{"formula": "(2×1)-reconstructed Ge(100) surface with each dimer atom capped by one H", "case": "adsorbed product of the step Ge-H* + AlMe2(OiPr) → Ge-AlMe(OiPr)* + CH4, adsorbed at an areal density of 0.78/nm²", "xc": "r2SCAN on r2SCAN+rVV10 geometries", "remark": "the product may have lower forms", "ΔVL on adsorption with respect to the adsorbate-free substrate [eV]": -0.08}
{"formula": "product adduct in the gas-phase ligand-exchange reaction of PtF6 with BCl3 to give PtClF5 and BCl2F", "case": "S = 1", "xc": "PW6B95-D3(BJ)//ωB97X-D3(BJ)", "remark": "not checked against measurements; strong spin-orbit coupling is left out", "H_rel (298 K, separated reactants as zero) [kJ mol⁻¹]": -239.2}
{"formula": "InGaZnO4", "sg": "P2/m", "case": "Mg on Zn's site next to N on O's site, with its cations ordered, on the O site with 2 Ga + 2 Zn neighbours at a mean 2.03 Å, net spin 1 μB at charge +2 and 0 μB at charge +1, in a metastable form at charge +2", "xc": "r2SCAN", "remark": "one charge is never the lowest (negative U); the pair isn't bound at some charges; from an extrapolated curve; such barriers missed their lab check, and real ones can be far lower", "classical barrier to electron trapping by the defect in charge state +2, from configuration-coordinate curves [eV]": 0.02, "Marcus-theory energy barrier to electron capture, initial charge +2 [eV]": 0.05, "E_b,p (classical, CC diagram, q = +1 before capture) [eV]": 0.30, "Marcus barrier for hole capture in charge state +1 [eV]": 0.30}
{"formula": "Re_5 cluster on the clean wurtzite ZnO(10-10) surface", "case": "most favorable stacked or standing-up configuration", "xc": "r2SCAN+rVV10", "shortest Re-Re distance in the cluster [Å]": 2.22, "shortest bond length to surface O [Å]": 2.06, "total Bader charge of the cluster [e]": 1.38, "total Hirshfeld spin moment of the cluster [μ_B]": 0.9, "cluster/support interaction energy with the isolated cluster kept at its adsorbed geometry (positive for attraction) [eV]": 8.82}
{"formula": "amorphous In-Zn oxide (In:Zn = 1:2)", "case": "O atom (bonded to 1 In and 3 Zn; 2.50 Å from the defect) at an O vacancy (charge 0; the missing O was bonded to 5 Zn; nearest metals Zn at 1.7 Å, Zn at 1.8 Å, Zn at 2.0 Å, Zn at 2.1 Å and Zn at 2.5 Å)", "xc": "LAK on r2SCAN geometries", "remark": "such values missed their lab check; a learned potential made the glass; it may ionize in a larger cell", "¹⁷O quadrupolar coupling constant C_Q [MHz]": 1.67}
{"formula": "α-cristobalite SiO2 cut along the (101) plane and hydroxylated to 4.9 Q³ Si–OH groups per nm²", "case": "etch step (*CH2)2(*O)SiF + HF(g) + NH3(g) → (*CH2)2SiF2 + *OH + NH3(g) (HF breaking the Si-O back bond, with NH3 as the proton's relay; CH2 in place of two of the site's O neighbours), 1.63 nm² supercell", "xc": "r2SCAN+rVV10", "remark": "not checked against measurements; a better way to the gas may need less", "energy required to desorb the volatile reaction product [eV]": 0.60}
{"formula": "vanadium trialuminide (VAl3)", "sg": "I4/mmm", "case": "D0₂₂, ideal shear in the (001)[110] system, relaxed (other stresses zero)", "xc": "r2SCAN", "remark": "run without spin, though a magnetic state lies lower at the highest stress", "strain energy at 1.4% shear strain [meV per atom]": 1.0, "strain energy at 3.5% shear strain [meV per atom]": 6.4, "strain energy at 7% shear strain [meV per atom]": 25.2, "strain energy at 10.5% shear strain [meV per atom]": 55.8, "strain energy at 14% shear strain [meV per atom]": 97.0, "strain energy at 17.5% shear strain [meV per atom]": 147.0}
{"formula": "MoO2F2* dissociation to MoO2F* + F* on F/Mo(110) with an initial coverage of 10.7 F atoms/nm²", "case": "1.12 nm² surface supercell", "xc": "r2SCAN+rVV10//rev-vdW-DF2", "remark": "the same calculation in rev-vdW-DF2 missed its lab check on clean surfaces' barriers; the layer has a lower arrangement that the search missed; the saddle has no imaginary mode on a rigid slab; the layer rearranges into a higher form than its reference, and a lower one may exist; an earlier saddle may be higher; the top lies below the separated reactants or products", "E_TS relative to the gas-phase reactant [eV]": -3.66, "change in transition-state energy from the clean surface, with both energies relative to the gas [eV]": 0.45}
{"formula": "the gas-phase abstraction YCl3 + SiCl3 → YCl2 + SiCl4", "xc": "ωB97M-V//ωB97X-D3(BJ)", "ratio of the Eckart tunneling-corrected to the uncorrected rate constant for the highest TS at 100 °C": 1, "ratio of the Eckart tunneling-corrected to the uncorrected rate constant for the highest TS at 200 °C": 1, "ratio of the Eckart tunneling-corrected to the uncorrected rate constant for the highest TS at 300 °C": 1, "ratio of the Eckart tunneling-corrected to the uncorrected rate constant for the highest TS at 400 °C": 1}
{"formula": "t-zirconia", "case": "interstitial C atom (C_i)", "xc": "r2SCAN with HSE06 band edges", "remark": "a lower state may be missing", "lowest stable charge state [e]": -2}
{"formula": "MFM capacitor at V = 0 (film: Pca21 ZrO2 (001), both electrodes: TiN (111) with Ti termination)", "case": "8 cation planes thick, rock-salt TiN strained to fit the film, abrupt single-domain model, polarization counted from cubic fluorite, with 1/2 O added for each outermost cation at its top interface, polarized away from the top interface", "xc": "r2SCAN+rVV10", "remark": "not checked against measurements; includes any change in the interface's reconstruction", "energy relative to the stoichiometric interface (O2 reference at 0 K, uncorrected) [eV per O added]": -5.72}
{"formula": "α-alumina", "sg": "R-3c", "case": "pair made of Cl substituting for O and Zn substituting for Al (Cl_O–Zn_Al), charge 0, atom: Cl with 3 Al at 2.13 to 2.23 Å, 1 Zn at 2.35 Å and 6 O at 2.69 to 2.75 Å, part of the defect", "xc": "HSE06 ΔSCF on r2SCAN geometries", "remark": "such values missed their lab check, which had only other elements", "Cl 2p binding energy minus that of chlorine substituting for oxygen in charge state +1 [eV]": -0.80}
{"formula": "surface reaction SiH2CH3(a) → CH3(a) + SiH2(a) on NiSi(010) terminated by both Ni and Si atoms (cell with b < a < c)", "xc": "harmonic transition-state theory on optB88-vdW//rev-vdW-DF2", "remark": "the same calculation in rev-vdW-DF2 missed its lab check on barriers", "log10(k_rev/s⁻¹) at 300 °C, per site at unit coverages": 1.2}
{"formula": "Si-C scission of SiF3-C2H5 by undissociated HF in water, modelling a low-k film before or after plasma exposure", "case": "microsolvated by 3 extra waters, 1 mol/L etchant, associative route", "xc": "LC-ωPBE-D3(BJ)/SMD//B3LYP-D4", "remark": "this method missed its lab check", "relative Gibbs energy of the pre-reactive complex (25 °C, separated reactants as zero) [kJ mol⁻¹]": 31.6, "free energy of TS1 (Si–F formation with H transfer) relative to the isolated reactants at 25 °C [kJ mol⁻¹]": 41.2, "G(adduct intermediate) − G(separated reactants) at 25 °C [kJ mol⁻¹]": 26.8, "Gibbs energy of the second transition state relative to the separated reactants (Si-O forms, Si-C breaks and 2 H transfers, 25 °C) [kJ/mol]": 136.7, "Gibbs free energy change from the separated reactants to the product complex at 25 °C [kJ mol⁻¹]": -68.9}
{"formula": "C on O's site with added H near the interface of amorphous Al2O3 on β-Ga2O3(-201)", "case": "0.8 Å deep, β-Ga2O3 side of interface 1", "xc": "HSE06", "remark": "one site in one model; the passivant doesn't stay bonded at the defect; not checked against measurements", "detachment energy of hydrogen as a free atom, with the charge state staying at +1 [eV]": 3.81}
{"formula": "Ga-Zn-O in the amorphous phase (Ga:Zn at. ratio 1:1)", "case": "O atom (neighbours Ga at 1.88 Å (which has 4 O), Ga at 1.88 Å (4 O), Ga at 1.89 Å (4 O); 2.84 Å from the defect) at an O vacancy holding one H (charge +1; as H on metal; the missing O was bonded to 1 Ga and 3 Zn; nearest metals Zn at 2.0 Å, Zn at 2.0 Å, Ga at 2.1 Å, Zn at 2.1 Å and Ga at 3.2 Å)", "xc": "HSE06 ΔSCF on r2SCAN geometries", "remark": "not checked against measurements; a learned potential made the glass; without the cell's charged background, about 0.2 eV higher per unit of positive charge", "O 1s binding energy relative to the average for oxygen in the defect-free film [eV]": 0.59}